Simulation summary

At the ωB97M-V//ωB97X-D3(BJ) level, the gas-phase dissociative ionization e⁻ + Zr(SiMe3)(OMe)3 → Zr(SiMe3)(OMe)2⁺ (rearranged) + OCH3 + 2 e⁻ (remark: not checked against measurements) shows a thermodynamic threshold (T = 0 K) of 10.47 eV. According to ωB97M-V//ωB97X-D3(BJ), the gas-phase ion-pair formation e⁻ + Zr(OMe)4(PH3) → Zr(OMe)4⁻ + PH3⁺ + e⁻ (remark: not checked against measurements) has a thermodynamic threshold (T = 0 K) of 10.45 eV.